Simulation summary

- D019 Ti$_{3}$Sn in P6$_{3}$/mmc, In at the Sn position, site fraction 1/6: r²SCAN substitution energy E$_{sub}$ 0.5 eV
- In$_{2}$AlN$_{3}$ in P6$_{3}$mc, Ge at the Al position, site fraction 1/8: PBEsol+D3 (remark: doubtful: it includes the strain energy of another functional's geometry) substitution energy E$_{sub}$ 2.8 eV
- cubic perovskite strontium metasilicate, Sn at the Si position, site fraction 1/8: rVV10 (remark: doubtful: it includes the strain energy of another functional's geometry) substitution energy E$_{sub}$ 2.7 eV
- Ag$_{2}$CdSiS$_{2}$Se$_{2}$ in C2, Ca at the Ag position, site fraction 1/8: GGA-PBEsol substitution energy E$_{sub}$ -2.1 eV
- PbSnS$_{2}$ in P-1, Au at the Sn position, site fraction 1/8: GGA-PBEsol (remark: doubtful) substitution energy E$_{sub}$ 1.3 eV
- spinel zinc gallium oxide, As at the Ga position, site fraction 1/8: PBEsol+D3(BJ) (remark: doubtful: it includes the strain energy of another functional's geometry) substitution energy E$_{sub}$ 3.5 eV
- ferroelectric LiTaO3 in R3c, Rh substituting for Li, 1 in 8: SevenNet-l3i5+D3(BJ) (machine-learned potential) substitution energy E$_{sub}$ 5.3 eV
- Ca$_{3}$AuSn$_{3}$Ge$_{2}$ in P31m, Na at the Ca position, site fraction 1/9: r²SCAN substitution energy E$_{sub}$ 1.2 eV
- ordered AlAs$_{0.5}$Sb$_{0.5}$ in C2/m, Se at the Sb position, site fraction 1/18: PET-OMat-S (machine-learned potential) substitution energy E$_{sub}$ -1.1 eV
- TiClI$_{2}$ in Ama2, Hf at the Ti position, site fraction 1/8: rVV10 (remark: doubtful) substitution energy E$_{sub}$ -0.4 eV
- tantalum disulphide in R-3m, O at the S position (site 1 of 2), site fraction 1/16: r²SCAN+D3(BJ) substitution energy E$_{sub}$ -1.7 eV
- Rb$_{4}$HfTe$_{4}$ in I-42m, S at the Te position, site fraction 1/16: MACE-MPA-0 (machine-learned potential) substitution energy E$_{sub}$ -0.6 eV
- Ba$_{2}$Pt$_{3}$AuGa$_{4}$ in P-4m2, Ir at the Pt position (4-fold site), site fraction 1/12: HSE substitution energy E$_{sub}$ 1.1 eV
- copper trifluoride in Im-3, Cd at the Cu position, site fraction 1/8: PET-OMat-S (machine-learned potential) substitution energy E$_{sub}$ -0.9 eV
- TiPt6Ga in P4/mmm, Fe substituting for Pt (next to 2 Ga, 8 Pt and 2 Ti), 1 in 24: r²SCAN substitution energy E$_{sub}$ 0.3 eV
- delafossite PdCoO$_{2}$, Nb at the Co position, site fraction 1/7: r²SCAN substitution energy E$_{sub}$ -2.3 eV
- In$_{7}$P$_{6}$As in Imm2, Ge at the P position (site 3 of 3), site fraction 1/12: SevenNet-0+D3(BJ) (machine-learned potential) substitution energy E$_{sub}$ 0.7 eV
- GST-124 in R3m, Pd at the Ge position, site fraction 1/7: r²SCAN+rVV10 substitution energy E$_{sub}$ 0.2 eV
- Mg$_{3}$Cd$_{2}$HgS$_{6}$ in Cm, Au at the Cd position (site 2 of 2), site fraction 1/6: GGA-PBEsol substitution energy E$_{sub}$ 2.4 eV
- MgIrPtZn in F-43m, Ag at the Pt position, site fraction 1/8: BEEF-vdW substitution energy E$_{sub}$ 1.1 eV
- Cd4Hg2S3Se3 in Pmm2, P substituting for Se (site 1 of 3), 1 in 6: r²SCAN substitution energy E$_{sub}$ 2.3 eV
- Ba2Zn4In3Sn in P-4m2, Li substituting for Zn (site 2 of 3), 1 in 16: r²SCAN substitution energy E$_{sub}$ -0.1 eV
- Hf$_{3}$AlN in Cmcm, F at the N position, site fraction 1/6: r²SCAN substitution energy E$_{sub}$ 0.9 eV
- NaC in Immm, Li substituting for Na, 1 in 16: SG4 substitution energy E$_{sub}$ -0.2 eV